Calculated properties

* adsorbed SiH4 → adsorbed SiH3 + adsorbed H on Ni/Si-terminated NiSi(111) bearing 1.9 Me-amd ligands per nm², 1.54 nm² cell, Me-amd: N,N'-dimethylacetamidinate: harmonic transition-state theory on optB88-vdW//rev-vdW-DF2 (remark: the same calculation in rev-vdW-DF2 missed its lab check on clean surfaces' barriers; the layer rearranges into a higher form than its reference, and a lower one may exist; the search may have missed a lower arrangement of the layer) log10 of the reverse reaction rate per site in s⁻¹ at unit coverages and 300 °C -0.2
* the third transition state in the aqueous cleavage of the Ti-O bond of Ti(OH)3-OSi(OH)3 (a cluster model of a silicate of Ti) by HF, 3 further explicit waters, etchant at 1 mol/L, a path on which the metal first binds the new group; at this point: Ti-O breaks: ωB97M-V/SMD//B3LYP-D4 q_IAO(central Ti) 1.43 e